(100) CaMnRhP2 surface (I-4m2), 5.9 Å thin film | PBEsol+DMFT | largest paramagnetic-state d-shell local moment at long times: 2.811 μ_B | highest instantaneous on-site magnetic moment of the d electrons: 3.100 μ_B
TaCo4Cu (F-43m), neutral Cu_Co, 24-atom simulation cell | PBEsol+DMFT | largest paramagnetic-state d-shell local moment at long times: 0.415 μ_B | highest instantaneous on-site magnetic moment of the d electrons: 1.490 μ_B
Co4InSe8 (F-43m) | PBEsol+DMFT | largest paramagnetic-state d-shell local moment at long times: 0.123 μ_B | highest instantaneous on-site magnetic moment of the d electrons: 1.338 μ_B
Ir2CoNi (I-4m2), (100) surface, 5.4 Å film | PBEsol+DMFT | largest paramagnetic-state d-shell local moment at long times: 1.136 μ_B | highest instantaneous on-site magnetic moment of the d electrons: 1.742 μ_B | mass enhancement m*/m: 1.880
zinc-blende CdS, Pd_Cd, substitution level 1/16 | PBEsol+DMFT | largest paramagnetic-state d-shell local moment at long times: 0.984 μ_B | highest instantaneous on-site magnetic moment of the d electrons: 1.204 μ_B
Ti2MnFePt2Al2 (P-4m2), neutral Ti_Fe, 32-atom simulation cell | PBEsol+DMFT | largest paramagnetic-state d-shell local moment at long times: 1.604 μ_B | highest instantaneous on-site magnetic moment of the d electrons: 2.153 μ_B
(110) ScRhCoIn surface (F-43m), 4.4 Å thin film | PBEsol+DMFT | largest paramagnetic-state d-shell local moment at long times: 0.623 μ_B | highest instantaneous on-site magnetic moment of the d electrons: 1.504 μ_B | mass enhancement m*/m: 1.724
TiCo2Se3 (P2_1/m), neutral V_Se (next to 2 Co and 2 Ti), 24-atom simulation cell | PBEsol+DMFT | largest paramagnetic-state d-shell local moment at long times: 1.159 μ_B | highest instantaneous on-site magnetic moment of the d electrons: 1.700 μ_B